Within HSE06, C₆H₇O₂N₃ (P2₁2₁2₁) is found to have a computed min. direct gap of 2.34 eV.